First-principles data

| compound | space group | system | method | remark | result |
|---|---|---|---|---|---|
| a-InGaZnO (In:Ga:Zn = 1:2:1) | - | O atom (neighbours Zn at 1.96 Å (which has 4 O), Ga at 1.97 Å (5 O), Ga at 1.97 Å (5 O); 2.56 Å from the defect) at an O vacancy holding one H (charge +1; as H on metal; the missing O was bonded to 1 In and 2 Zn; nearest metals Zn at 1.9 Å, In at 1.9 Å, Zn at 1.9 Å, Ga at 3.5 Å and Ga at 3.7 Å) | HSE06 ΔSCF on r2SCAN geometries | not checked against measurements; a learned potential made the glass; includes a lasting rearrangement of the glass; without the cell's charged background, about 0.2 eV higher per unit of positive charge | core-electron binding energy shift ΔCEBE of O 1s from the O mean in the defect-free film -0.03 eV |
| c-boron monoarsenide | - | carbon–hydrogen defect pair (C_As–Hᵢ), charge 0, C3v symmetry, local vibrational mode: the 3rd highest of 9, shared by the defect's H and C, 2-fold degenerate | RPBE at r2SCAN's lattice | - | vibrational wavenumber in the harmonic approximation using a cell with 64 sites and a single k point 831 cm-1 |
| a single Ru adatom at an A step (with a square microfacet), with Co in every third site of its edge, of Ru(0001) | - | - | transition-state theory on RPBE with PBEsol's prefactor | the same calculation in r2SCAN+rVV10 missed its lab check on barriers; functionals disagree on its spin; the added element's arrangement is assumed; the prefactor is assumed, and may be tenfold off | interlayer mass-transport rate per path, exchange mechanism, downward, at 25 °C 500 s⁻¹; interlayer mass-transport rate per path, exchange mechanism, downward, at 100 °C 47000 s⁻¹; interlayer mass-transport rate per path, exchange mechanism, downward, at 250 °C 8.6e+06 s⁻¹; interlayer mass-transport rate per path, exchange mechanism, downward, at 400 °C 1.5e+08 s⁻¹ |
| antipolar orthorhombic Pbca Hf₀.₅Zr₀.₅O₂ with a zinc cation fraction of 3.12% and a compensating oxygen-vacancy concentration of 1.56% of O sites | - | εxx = εyy = +2% referred to the polar phase's (001) plane, this phase's own lowest-energy orientation, one SQS realization, Zr₁₆Hf₁₅ZnO₆₃ | r2SCAN+rVV10 | not checked against measurements | relative energy with respect to the ferroelectric Pca2_1 film -21.7 meV per formula unit |
| HfF₄(100) surface | - | ligand transfer F* + In(CH3)3 → CH3* + InF(CH3)2, which hands CH3 to a top Hf atom (originally bonded to 6 F), 1.52 nm^2 surface supercell | rev-vdW-DF2//r2SCAN+rVV10 | not checked against measurements | energy of the most stable bound configuration located relative to reactants at infinite separation -1.31 eV; reaction energy from the most strongly bound state found to the separated products 2.27 eV |
| non-crystalline InGaZnO₄ | - | In atom (bonded to 6 O; 3.84 Å from the defect) at an O vacancy holding one H (charge -1; as H on metal; the missing O was bonded to 2 Ga and 1 Zn; nearest metals Ga at 1.5 Å, Ga at 1.5 Å, Zn at 2.0 Å, Zn at 3.8 Å and In at 3.8 Å) | r2SCAN | such values missed their lab check, which had only other elements; a learned potential made the glass; metals trap two of the electrons, and in HSE06 such forms are almost never as stable as charge +1 | C_Q(¹¹⁵In) 257 MHz; η (EFG) 0.88 |
| clean rutile SnO₂ (110) surface | - | ordered monolayer of the alcohol C8H18O (R-OH → RO* + H*, R = octyl, H* on a surface anion), areal density 2.33 nm⁻², 1-molecule supercell | r2SCAN+rVV10 on rev-vdW-DF2 geometries | this kind of calculation missed its lab check; sensitive to the slab's thickness; such changes were mostly too negative | vacuum level shift ΔE_vac on coating, excluding band bending -1.28 eV |
| a Si vacancy near the interface of SiO2 on Si0.75Ge0.25(110) strained to Si | - | 0.8 Å into the Si0.75Ge0.25 from interface 2, at a site bonded to 1 O + 3 Si | HSE06 | one site in one model; its rebonding leaves an atom further out short of a bond; this method missed its lab check | 29Si isotropic hyperfine interaction at the main spin-bearing atom, charge state +1 -245.7 MHz |
| bare Rh(111) surface | - | band of the symmetric C-H stretch of CH3 bonded to Al and Rh (one mode per cell) at the reacting site before the step Cl* + AlMe2* → AlMe2Cl (earlier: AlMe2Cl monomer dissociates at its bond to Cl), supercell cross-section 1.0 nm² | PBEsol | not checked against measurements | absolute IR intensity A per cell (E-field perpendicular to the surface) 1.0 km/mol |
| C | Fd-3m | Si on C's site next to a vacancy of C, net spin 2 μB at charge 0 and 1 μB at charge -1 | HSE06 | - | mass-weighted atomic displacement between the relaxed 0 and -1 charge states 0.52 amu^½ Å; ΔR_max between charge states 0 and -1 0.08 Å |
| hydroxyl-terminated α-Al₂O₃(0001) at a bridging OH coverage of 15.3 nm⁻² | - | C atom (in a molecule with no bond to the surface; bonded to H, 2 C and Ru; one of 5 alike) of intact adsorbed (2,4-dimethylpentadienyl)(ethylcyclopentadienyl)ruthenium, surface coverage 0.73 nm⁻² | r2SCAN on r2SCAN+rVV10 geometries | - | Q_Bader of C (ground state) -0.10 e; Bader atomic charge q(C) in the core-hole final state, hole charge counted -1.22 e; Bader electrons gained by the adsorbate upon core-hole creation (overestimates the charge transfer) 0.06; CLS_max − CLS_min for C 1s over like atoms (initial state) 0.31 eV |
| AlN(10-10), with one NH2 on each top Al and one H on each top N | - | band of the N-C stretch of CH3 bonded to N (mixed with the C-C stretch of CH3 bonded to C; the 3rd highest in wavenumber of 3 such; 2 modes per cell) at the reacting site after the step N-H* + Hf(NEtMe)4 → N-Hf(NEtMe)3* + HNEtMe, 0.9 nm² cell | r2SCAN+rVV10 | not checked against measurements; noisy force constants; the product may have lower forms | absolute IR intensity A per cell (E-field perpendicular to the surface) 4.0 km/mol |
| bare NiAl(110) | - | surface Al atom (bonded to 6 Ni and 3 Al, and to Cl and W of the adsorbate; 0.1 Å above the adsorbate-free surface's top heavy atom) beside intact adsorbed WCl6, coverage 1.08 per nm² | PBEsol ΔSCF on r2SCAN+rVV10 geometries | its lab check passed, but had no case like this; partly dissociated, with a bond stretched by over 18%; may be in another magnetic state; at best metastable, as a reacted form is lower | binding energy offset of the aluminum 2p3/2 photoemission peak from the substrate's own peak 0.37 eV |
| 4H-SiC | P63mc | Sc on Si's site next to interstitial C, in its lowest form at each charge | r2SCAN | not checked against measurements | relaxation volume in charge state 0 19.7 Å3; formation energy sensitivity to equibiaxial tensile strain in the (001) plane for the defect with charge 0, ∂E_form/∂ε -720 meV/%; dE_f/dε for uniaxial stress ∥ [100] (ε > 0 in tension, q = 0, min. over orientations) -336 meV/%; rate of change of the formation energy with uniaxial-stress tensile strain along [100], q = 0, highest value over orientations -192 meV/% |
| bare Ta(110) | - | C atom (bonded to 3 H and Si; one of 5 alike) of intact adsorbed SiMe3(NHSiMe3), coverage 0.81 per nm² | PBEsol ΔSCF on r2SCAN+rVV10 geometries | not checked against measurements; the hole is probably overscreened in this small cell; a charge-transfer final state, so the main line may lie higher | core-level C 1s binding-energy shift (relative to C bonded to 3 H and Si in gaseous SiMe3(NHSiMe3), after adding the adsorbate-free surface's work function) 0.37 eV |
| one F atom on free-standing graphene with a single C vacancy whose 3 rim atoms are replaced by N | - | - | transition-state theory on HSE06-D3(BJ) on r2SCAN+rVV10 geometries | not checked against measurements; the atom probably desorbs more easily than it passes; rough, by a factor of ten or more; no tunnelling | log₁₀(k/s⁻¹) for through-sheet barrier crossing from the landing site at 25 °C -54.6; log₁₀(k/s⁻¹) for through-sheet barrier crossing from the landing site at 400 °C -17.2 |